Task: estimate the r2SCAN result for Ba2O8Si3 (space group P2_1).
Answer: hole Frohlich coupling 15.8

Task: estimate the r2SCAN result for SiO2 (space group Cmc21).
Answer: hole Frohlich coupling 7.52

Q: What does r2SCAN give for Sr4Nb2O9 (space group P63/m)?
A: The hole Frohlich coupling is 8.39.

Task: estimate the r²SCAN+rVV10 and r²SCAN result for MoS3SeW (space group P3m1).
Answer: hole Frohlich coupling 0.015, hole polaron binding 0.60 meV and hole polaron mass 0.88 m_e

Q: What does r2SCAN give for CaMgGeO4 (space group Pnma)?
A: The hole Frohlich coupling is 6.08.

Q: What does r2SCAN give for DyWO4Br (space group P-1)?
A: The hole Frohlich coupling is 7.93.

Q: What does r2SCAN give for Bi2ILuO4 (space group P4/mmm)?
A: The hole Frohlich coupling is 2.91, the hole polaron binding is 118 meV and the hole polaron mass is 2.2 m_e.

Q: What does r2SCAN give for SrLu2O4 (strontium lutetium oxide) (space group Pnma)?
A: The hole Frohlich coupling is 5.14 and the hole polaron binding is 358 meV.

Q: What does r2SCAN give for NdOSbZn (space group P4/nmm)?
A: The hole Frohlich coupling is 1.01 and the hole polaron binding is 32 meV.

Task: estimate the r2SCAN result for AuLa3S7Si (space group P6_3).
Answer: hole Frohlich coupling 2.63, hole polaron binding 87 meV and hole polaron mass 2.7 m_e

Q: What does r2SCAN give for Ba3CrO6 (space group Cmc21)?
A: The hole Frohlich coupling is 11.4.

Q: What does r²SCAN+rVV10 and r²SCAN give for BiHO6Se2 (space group Cc)?
A: The hole Frohlich coupling is 8.02.